When amorphous Al₂O₃ with one added K atom (εF = Eg/2, referenced to the VBM) is calculated with DD-PBE0 on r²SCAN geometries (remark: not checked against measurements; a learned potential made the glass), the energetically favored charge state is 1 e.

When amorphous TiSi₂O₆ with one added Cu atom (εF = Eg/2, referenced to the VBM) is calculated with PBEsol on r²SCAN geometries (remark: not checked against measurements; a learned potential made the glass), the energetically favored charge state is 1 e.

We ran r²SCAN+rVV10 on r²SCAN geometries on an extra Cd atom in hydrogenated amorphous silicon carbonitride (SiCN:H) with 39% H (Fermi level at mid-gap) (remark: not checked against measurements; the glass is a bond-switching model; no lower charge was tried) and found that its energetically favored charge state is 0.00 e.

When amorphous InGaZnO₄ with one added Sc atom (εF = Eg/2, referenced to the VBM) is calculated with HSE06 on r²SCAN geometries (remark: not checked against measurements; a learned potential made the glass), the energetically favored charge state is 3 e.

We ran r²SCAN+rVV10 on r²SCAN geometries on an excess Co atom dissolved in methylated organosilicate (SiCOH), one –CH3 per Si (εF = Eg/2, referenced to the VBM) (remark: not checked against measurements; the glass is a bond-switching model; a higher charge may be more stable) and found that its energetically favored charge state is 1 e.

When an interstitial Ga atom in amorphous hydrogenated silicon carbonitride, a-SiCN:H, containing 39 at.% H (εF = Eg/2, referenced to the VBM) is calculated with HSE06 on r²SCAN geometries (remark: not checked against measurements; the glass is a bond-switching model), the energetically favored charge state is 1 e.

We ran r²SCAN on an excess Ga atom dissolved in methylated organosilicate (SiCOH), one –CH3 per Si (εF = Eg/2, referenced to the VBM) (remark: not checked against measurements; the glass is a bond-switching model) and found that its energetically favored charge state is 1 e.

When H interstitial at the interstitial-type Frank partial dislocation in elemental silicon (Si) [Fd3̄m] (Burgers vector 1/3⟨111⟩, line along ⟨110⟩, fault plane (111), core structure: 5/7 ring, with every atom fourfold, one defect per 15.4 Å of line) is calculated with HSE06 on r²SCAN geometries (remark: not checked against measurements), the equilibrium charge state q at the dislocation core for EF = E_VBM + Eg/2 is 0.00 e, the most stable charge state in the bulk with the Fermi level at mid-gap is 1 e, the charge transition level ε(+1/0) at the dislocation core, relative to the bulk VBM is 0.54 eV and the +1/-1 charge-state transition energy in the bulk crystal, away from the dislocation, referenced to the bulk valence band edge is 0.81 eV.

We ran DD-PBE0 on r²SCAN geometries on amorphous SiO₂ with one added Ba atom (εF = Eg/2, referenced to the VBM) (remark: not checked against measurements; a learned potential made the glass) and found that its energetically favored charge state is 2 e.

When beryllium on the gallium site at the undissociated screw dislocation in gallium monophosphide (GaP) [F4̄3m] (Burgers vector 1/2⟨110⟩, line along ⟨110⟩, core structure: glide set, reconstructed with a double period, one defect per 15.4 Å of line) is calculated with HSE06 on r²SCAN geometries (remark: not checked against measurements), the equilibrium charge state q at the dislocation core for EF = E_VBM + Eg/2 is -1 e, the most stable charge state in the bulk with the Fermi level at mid-gap is -1 e and the charge transition level ε(+1/-1) at the dislocation core, relative to the bulk VBM is 0.92 eV.

We ran HSE06 on r²SCAN geometries on an additional Ba atom in organosilicate glass (SiCOH) with a 25% fraction of CH₂ bridging groups (εF = Eg/2, referenced to the VBM) (remark: not checked against measurements; the glass is a bond-switching model) and found that its energetically favored charge state is 2 e.

We ran HSE06 on r²SCAN geometries on amorphous Al₂O₃ with one added La atom (εF = Eg/2, referenced to the VBM) (remark: not checked against measurements; a learned potential made the glass) and found that its energetically favored charge state is 3 e.